Computed values

When orthorhombic Ca$_2$CoC$_4$ [Ibam] is calculated with r²SCAN, the shortest C–C bond length is 1.29 Å, the shortest Co–C distance is 1.96 Å and the shortest Ca–C distance is 2.52 Å. We ran r²SCAN on orthorhombic CaPtGeSi [Cmcm] and found that its product of resistivity and electron mean free path along the least favourable axis is 30.9 ×10⁻¹⁶ Ω m². When monoclinic Hf$_3$Zr$_2$Rh$_2$ [C2/m] is calculated with r²SCAN, the spectral width of the hyperbolic regime is 0.00 eV and the mean imaginary part of the interband dielectric function from 800 to 2500 nm is 47. When tetragonal ScRhAu$_2$ [I4/mmm] is calculated with r²SCAN, the Sc 3d PDOS per atom integrated over occupied states is 1.8, the scandium 3d band centre (filled states only, Fermi level at zero) is -2.53 eV, the Rh 4d PDOS per atom integrated over occupied states is 8.6, the rhodium 4d band centre (filled states only, Fermi level at zero) is -1.72 eV, the Au 5d PDOS per atom integrated over occupied states is 9.6 and the gold 5d band centre (filled states only, Fermi level at zero) is -4.73 eV.